Computed values

Q: What does DFT-PBEsol give for a Na-for-B substitution in zinc-blende boron nitride (q = +1, 3 unpaired spins) (remark: its small supercell probably lowers the symmetry; from a small supercell, whose images affect the defect strongly)?
A: The shortest Na–N distance around Na (×3) is 1.90 Å, the spring constant along the Na–N axis for each of the 3 nearest N atoms is 15.2 eV/Å², the distance between Na and its 4th closest N neighbour is 1.91 Å and the bond-stretching force constant k between Na and its 4th closest N atom is 13.8 eV/Å².